Calculated properties

crystal  case  method  Δz of In from the topmost clean-surface atoms (positive outward) [angstrom]  displacement Δr of In from its nominal lattice site [angstrom]  In–Si nearest-neighbour distance [angstrom]  In–Ti nearest-neighbour distance [angstrom]  In Bader charge [e]  largest atomic displacement in the host lattice [angstrom]
In_Ti in the outermost plane of the mixed Si/Ti-terminated C54-TiSi$_{2}$(131) surface  cell edges a₀ < b₀ < c₀  rev-vdW-DF2  0.66  0.73  2.86  3.24  0.29  0.33